- amorphous In-Ga-Zn oxide (In:Ga:Zn = 1:3:6), O atom (bonded to 1 In and 2 Zn; to 1 In and 3 Zn without the defect; 3.48 Å from the defect) at an O vacancy holding two H (charge +2; as one H on metal and a hydroxyl; the missing O was bonded to 1 In, 1 Ga and 2 Zn; nearest metals Ga at 1.9 Å, Zn at 2.0 Å, Zn at 2.2 Å, In at 3.1 Å and Ga at 3.5 Å): DFT (r2SCAN) (remark: such values missed their lab check; a learned potential made the glass; the sign means little, as η is near 1) quadrupole coupling C_Q of ¹⁷O -4.72 MHz, field-gradient asymmetry η 1
- freestanding (111)-oriented ZrO₂ thin film 5 cation layers thick, cut from the ferroelectric orthorhombic Pca2_1 phase, polar axis [001], HCl-covered surfaces (3 HCl/46 Å² each): LDA on r²SCAN+rVV10 geometries (remark: not checked against measurements) energy of the crystal that it was cut from relative to the bulk monoclinic (P21/c) phase 40.1 meV per cation
- aqueous-phase B–F bond cleavage in [B(OH)₃-F]⁻ by H2O with assistance from HF, 3 additional explicit water molecules, 1 M etchant, dissociative pathway: DLPNO-CCSD(T)/CBS//B3LYP-D4 plus ωB97M-V/SMD solvation (remark: this method missed its lab check) Gibbs energy barrier at 25 °C (largest rise from the reactants or any minimum reached first) 43.2 kJ/mol, log10 of the Eyring rate per bond in s⁻¹ (25 °C, 1 mol/L of etchant) 5.2
- clean AlAs(110), band of the rock of CH3 bonded to C (the 2nd highest in wavenumber of 3 such; 2 modes per cell) at the reacting site after the step AsH2C(CH3)3(g) → AsHC(CH3)3* + H* (at two bonded surface atoms (bare Al and bare As)), 1.4 nm² surface cell: r²SCAN+rVV10 (remark: not checked against measurements; the product may have lower forms) infrared intensity (per cell, field normal to the surface) 1.0 km/mol
- cubic In₂O₃, Mg_In–F_O pair, charge +1, spin 1/2, on the In site with 6 O at a mean 2.18 Å, about C1 symmetry, nucleus: Mg with 5 O at 2.07 to 2.22 Å and 1 F at 2.14 Å, part of the defect, 2.22 Å from the atom with the most spin: DD-PBE0 on HSE06 geometries quadrupole coupling eQVzz/h of ²⁵Mg 6.96 MHz, net spin on the atom (in its Voronoi cell) -0.004 electrons
- methylated amorphous SiO₂ with 2.8 Si-CH₃/nm² and 1.4 OH/nm² (model of SiOCH), reaction O-[C3H9Si]* + AlEt3 → O-AlEt2* + [C3H9Si]Et (AlEt3 = triethylaluminium) at a full inhibitor layer of (dimethylamino)trimethylsilane (bound by SiMe3(NMe2) + H* → SiC3H9* + C2H7N; 0.7 per nm²), 10 Pa gas pressure, 1.45 nm² cell: transition-state theory on rev-vdW-DF2//r²SCAN+rVV10 (remark: not checked against measurements; one patch of a glass that a learned potential made; the slab may have a lower form; with estimated vibrations) log10 of the rate constant of the reaction from the adsorbed state in s⁻¹ (250 °C) -4.9
- underdense amorphous InGaZnO₄ of density 5.53 g/cm³, Ga atom (bonded to 5 O; 3.25 Å from the defect) at interstitial H (charge -1; as H on metal; nearest metals Zn at 1.6 Å, Zn at 2.0 Å, Zn at 2.6 Å, Ga at 3.1 Å and Ga at 3.2 Å): LAK on r²SCAN geometries (remark: such values missed their lab check; a learned potential made the glass; usually not the lowest form at this charge) quadrupole coupling C_Q of ⁷¹Ga -14.5 MHz
- HfCl4 adsorbed on amorphous Al2O3 with 7.2 F per nm², coverage 0.90 per nm², intact: ωB97M-V//r²SCAN+rVV10 (remark: not checked against measurements; one small patch, and a learned potential made the glass; the surface is metastable, as it has a lower form; at best metastable, as a reacted form is lower in r2SCAN+rVV10) adsorption energy (negative if bound) -1.70 eV
- gas-phase ion-pair formation e⁻ + Ta(NtBu)(NH2)3 → Ta(NH2)3⁺ + NtBu⁻ + e⁻: B2GP-PLYP-D3(BJ)//ωB97X-D3(BJ) (remark: not checked against measurements) thermochemical threshold energy at 0 K 11.74 eV
- a-GaZnO (Ga:Zn = 1:2), O atom (bonded to 1 Ga and 2 Zn at 1.81 to 1.92 Å), defect-free, melt-quenched sample 2: HSE06 on r²SCAN geometries (remark: such values missed their lab check; a learned potential made the glass) quadrupole coupling C_Q of ¹⁷O 5.35 MHz
- the reaction SiH2F* → SiH2* + F* on Mo(110): r²SCAN+rVV10//rev-vdW-DF2 (remark: the same calculation in rev-vdW-DF2 missed its lab check) activation barrier from the adsorbed reactant 0.86 eV
- a-InGaO (In:Ga = 1:5), O atom (bonded to 1 In and 3 Ga at 1.86 to 2.32 Å), defect-free, melt-quenched sample 2: LAK on r²SCAN geometries (remark: such values missed their lab check; a learned potential made the glass) quadrupole coupling C_Q of ¹⁷O -2.57 MHz
- c-BN, Naᵢ center: DD-RSH-CAM (remark: the carriers may be the host's own; a lower state may be missing; this method missed its lab check) transition level above valence band (+1/0) 5.27 eV, transition level below conduction band (+1/0) 1.27 eV
- one Cd adatom on free-standing graphene with a ring vacancy, i.e. six atoms of one hexagon missing: r²SCAN+rVV10 (remark: this method missed its lab check) binding energy (at its deepest site, against the free atom, positive if bound) 3.24 eV, energy relative to bulk Cd (at its deepest site) -1.91 eV, energy relative to an adatom on the pristine sheet (at its deepest site) -3.06 eV
- clean Cu(111) vs. amorphous HfO₂ with 6.7 OH/nm², initial uptake of HfCl4 after the inhibitor pyridine (100 Pa; a layer with a one-molecule gap in each cell wherever it stays), precursor pressure of 10 Pa: transition-state theory on optB88-vdW//r²SCAN+rVV10 (no better than guessing on published processes) (remark: r2SCAN+rVV10 missed its lab check on sticking probabilities; first steps on ideal surfaces, not a film's selectivity; one patch of a glass that a learned potential made; the limits are for a further step that takes 1 s or no time; this approach missed its lab check on selectivity; uptake on Cu(111) is rough; uptake on HfO2 may be too high) lower limit of log10 of the uptake rate on Cu(111) over that on HfO2 (150 °C) -8.1, lower limit of log10 of the uptake rate on Cu(111) over that on HfO2 (250 °C) -9.6, lower limit of log10 of the uptake rate on Cu(111) over that on HfO2 (350 °C) -10.6, upper limit of log10 of the uptake rate on Cu(111) over that on HfO2 (150 °C) 0.0, upper limit of log10 of the uptake rate on Cu(111) over that on HfO2 (250 °C) 0.0, upper limit of log10 of the uptake rate on Cu(111) over that on HfO2 (350 °C) 0.0
- GaF₃(011̄2) (5-fold-coordinated site), reaction Ga* + 3 F* + TMEDA(g) → Ga vacancy + GaF3(TMEDA)(g) (TMEDA = tetramethylethylenediamine) at a top Ga atom (originally bonded to 5 F), 2.01 nm² supercell: r²SCAN+rVV10 (remark: not checked against measurements) overall reaction energy per atom removed 2.39 eV
- hydroxylated monoclinic HfO2(-111), with 2.3 terminal OH and 2.3 bridging OH per nm², after adsorbing 1.5 HCl per nm², 1.31 nm² cell: r²SCAN+rVV10 mean Bader charge (added Cl bonded to 1 Hf) -0.73 e, mean Cl-Hf bond length (added Cl bonded to 1 Hf) 2.541 Å
- aqueous cleavage of the Si-O bond of SiF2-O in the ring SiF2O(SiH2O)3 (a cluster model of SiO2) by water (helped by H3PO4), 3 additional explicit H₂O, etchant at 1 mol L⁻¹, associative reaction path: ωB97M-V/SMD//B3LYP-D4 (remark: this method missed its lab check) Gibbs energy of the reactant complex relative to the separated reactants (25 °C) 20.3 kJ/mol, Gibbs energy of the first transition state relative to the separated reactants (Si-O forms, 25 °C) 45.4 kJ/mol, Gibbs energy of the first intermediate relative to the separated reactants (adduct, 25 °C) 30.8 kJ/mol, Gibbs energy of the second transition state relative to the separated reactants (2 H transfers, 25 °C) 44.6 kJ/mol, Gibbs energy of the second intermediate relative to the separated reactants (adduct, 25 °C) 29.9 kJ/mol, Gibbs energy of the third transition state relative to the separated reactants (Si-O breaks and 2 H transfers, 25 °C) 53.4 kJ/mol
- fluorinated anatase TiO2(101), with 10.3 F per nm², reaction Ti* + 4 F* + 2 Hacac(g) → Ti vacancy + TiF2(acac)2(g) + 2 HF(g) at a top Ti atom (originally bonded to 4 O and 2 F), 1.16 nm² cell: rev-vdW-DF2//r²SCAN+rVV10 (remark: r2SCAN+rVV10 missed its lab check on which materials etch) overall reaction energy per atom removed 2.98 eV
- AlNi in #221, [11̄1]-oriented step edge on the (110) face, vicinal model: unreconstructed (5 4 1̄), single-height steps, terrace width = 10.5 Å: LDA on rescaled PBEsol geometries (remark: such dipoles came out smaller than the few measured ones) step dipole moment per period (positive if it lowers the work function) 0.180 D
- gas-phase reaction AlCl2(OtBu) → AlCl2(OH) + Me2C=CH2: r²SCAN-D4//PBE0-D3(BJ) (remark: not checked against measurements) activation enthalpy at 298 K (one step) 209.9 kJ/mol
- isolated S⁰–Tc⁰ atom pair, state: lowest found, energy reference: free atoms: scalar-relativistic r²SCAN (remark: not checked against measurements; r2SCAN's free Tc atom has a configuration that isn't the lowest in CCSD(T)) interaction energy (0.9 Å apart) 171.9 eV, interaction energy (1 Å apart) 105.0 eV, interaction energy (1.1 Å apart) 64.70 eV, interaction energy (1.2 Å apart) 39.72 eV, interaction energy (1.3 Å apart) 23.82 eV, interaction energy (1.4 Å apart) 13.18 eV
- the gas-phase dissociation ZrCl4⁺ → ZrCl3 + Cl⁺: ωB97M-V//ωB97X-D3(BJ) (remark: not checked against measurements) dissociation energy at 0 K 6.54 eV
- Sn_2 cluster on the clean MgO(100) surface, most stable horizontal arrangement: r²SCAN+rVV10 shortest Sn-Sn distance within the cluster 2.78 Å, shortest distance to a surface O atom 2.28 Å, net Bader charge on the cluster -0.20 e, net Hirshfeld spin moment on the cluster 0.0 μB, adhesion energy against the free cluster frozen in this shape (positive if bound) 2.14 eV